Calculated properties

M05-2X predicts that a neutral Hg antisite on the Cd site (HgCd) (site 2 of 4) in MgCd₄HgS₆ (space group Cm) (periodic cell with 36 atoms) has a calculated maximum bandgap in the neighbourhood of the Fermi energy of 4.120 eV and a calculated electronic gap between occupied and empty levels of 4.120 eV.
HISS predicts that a (100)-oriented AgCd₂GaSe₄ surface (space group I4̄2m) (thickness t = 6.0 Å) (remark: doubtful: it includes the strain energy of another functional's geometry) has a surface energy per unit area of 0.56 J m⁻².
DFT-LDA gives a (010)-oriented MnP-type WP surface (space group Pnma) (thickness t = 9.7 Å) a DOS within ~0.2 eV of EF of 0.600 states/eV per atom.
r²SCAN predicts that a (010)-oriented W₄Mo₄Cr surface (space group Fmmm) (thickness t = 4.7 Å) has a ⟨dNN⟩ of 2.476 Å, a slab thickness between the outermost nuclei of 2.945 Å and a closest atom–atom distance of 2.345 Å.
HSE predicts that Mg substituting for Si (site 3 of 7) in 21R-SiC (space group R3m) (14.3% Mg) has a calculated electronic gap between occupied and empty levels of 0.000 eV.
GGA-PBEsol gives a (100)-oriented KCuO₂ surface (space group Cmcm) (thickness t = 8.9 Å) an ionization potential (IP) of 3.65 eV.
DFT-LDA gives Ta₂WVS₈ (space group Pmm2) a net magnetization of 0.00 μB/atom.
GGA-PBEsol predicts that a (100)-oriented CaAl₂Se₄ surface (space group I422) (thickness t = 11.2 Å) has an EA of 3.37 eV.
HISS gives a neutral vacant S site (VS) (next to 6 Y) in Y₄ScS₅ (space group I4/mmm) (periodic cell with 50 atoms) a DOS within ~0.4 eV of EF of 0.398 states/eV per atom.
GGA-PBEsol predicts that a film with its surfaces parallel to the (111) planes of AuGa₂ (with a thickness of about 10 Å) (remark: doubtful) has a work function of 4.29 eV.
r²SCAN predicts that a neutral Mg-on-Ga antisite (9-fold site) in Mg2Ga5 (space group I4/mmm) (28-atom cell) has a DOS within ~0.4 eV of EF of 0.244 states/eV per atom.
r2SCAN+SOC gives a neutral vacant Ge site (VGe) (next to 5 Ge, 1 Nb and 4 Ti) in Ti₃NbGe₈ (space group C222) (periodic cell with 24 atoms) a DOS within ~0.4 eV of EF of 0.438 states/eV per atom.
r²SCAN predicts that a (101)-oriented Ru₄AuAl₅ surface (space group P4/mmm) (thickness t = 8.9 Å) has a calculated band gap of 0.00 eV.
PBEsol+SOC predicts that NdZnAsO (space group P4/nmm) has a DOS within ~0.2 eV of EF of 1.380 states/eV per atom, a maximum site-projected spin moment of 2.844 Bohr magnetons and a largest absolute orbital contribution to an atom's magnetic moment of 2.196 Bohr magnetons.
DFT-LDA predicts that a (110)-oriented Sc₅Ru₄Au surface (space group P4/mmm) (thickness t = 9.1 Å) has a work function of 4.28 eV.
GGA-PBEsol gives a neutral vacant As site (VAs) (site 4 of 4) in In₅AlP₂As₄ (space group P3m1) (periodic cell with 48 atoms) (remark: doubtful: the moment doesn't fit the electron count, so bands are partly filled on this k-mesh) a net magnetic moment of the simulation cell (spin only) of 0.556 Bohr magnetons and a maximum site-projected spin moment of 0.048 Bohr magnetons.
DFT-LDA predicts that MgFe₂ (space group Fd3̄m) has a DOS within ~0.4 eV of EF of 1.017 states/eV per atom, a spin polarization around the Fermi energy of -17.18 % and a maximum site-projected spin moment of 1.538 Bohr magnetons.
HSE gives the (11-20) surface of Y5CN4 (space group R-3m) (6.9 Å film) an ionization potential (IP) of 3.07 eV.
r2SCAN+rVV10 predicts that Pd₃Zn₂Al₂ (space group R3̄m) has a DOS within ~0.2 eV of EF of 0.242 states/eV per atom.
MEAM (force field) gives Co7Pt6 (space group R-3m) a min. optical phonon freq. at Γ (imag. as negative) of 116.9 cm⁻¹.
HSE gives a (112̄0)-oriented BaSrRhGe surface (space group R3m) (thickness t = 4.3 Å) (remark: doubtful) a DOS within ~0.2 eV of EF of 0.724 states/eV per atom.
GGA-PBEsol predicts that a neutral As antisite on the In site (AsIn) (site 4 of 4) in In₄Al₂P₃As₃ (space group P3m1) (periodic cell with 48 atoms) has a calculated electronic gap between occupied and empty levels of 0.066 eV.
MS-B86bl predicts that rock-salt MgSe (space group Fm-3m) (remark: doubtful) has a me* of 0.30 mₑ.
HSE predicts that a (101)-oriented Ta₅Cu₄Ge₄ surface (space group I4/m) (thickness t = 3.4 Å) has a calculated band gap of 0.00 eV.
r²SCAN gives a Ti-for-Hf substitution (TiHf) in Hf₂Zr₃Sb₃ (space group P6₃/mcm) (on 1 of 8 sublattice sites) a lattice constant a of 8.435 Å, a unit cell dimension c of 5.716 Å, a mean dopant–neighbour distance over the 8 closest atoms of 2.909 Å and a change in average atomic volume of -0.845 %.
r2SCAN-L gives neutral interstitial Cu (Cuᵢ) in Ca₂CuN₂ (space group I4/mmm) (pure-element reservoirs, 25-atom supercell) (remark: doubtful: it includes the strain energy of another functional's geometry) a formation energy E_f of 1.73 eV.
HISS+SOC gives a neutral vacant Se site (VSe) (next to 4 Pb and 2 Sn) in Pb₃SnSSe₃ (space group Amm2) (periodic cell with 32 atoms) a calculated electronic gap between occupied and empty levels of 0.104 eV.
PBEsol+DMFT gives TiMnO₄ (space group P2₁/c) a largest screened d-shell local moment in the paramagnetic phase of 2.928 Bohr magnetons and a highest instantaneous on-site magnetic moment of the d electrons of 3.131 Bohr magnetons.
GGA-PBEsol predicts that MoIrAl (space group Imma) has a DOS within ~0.2 eV of EF of 0.702 states/eV per atom.
MACE-MPA-0 (machine-learned potential) gives neutral interstitial Hf (Hfᵢ) in Hf₄AlC₃ (space group P6₃/mmc) (pure-element reservoirs, 48-atom supercell) a formation energy E_f of 1.31 eV.
OFR2 gives Mg₆Pt₂Ag (space group P3̄m1) a calculated band gap of 0.00 eV.
PET-OMat-S (machine-learned potential) gives Co₃RhSb₈ (space group P1) a bulk elastic modulus of 100 GPa.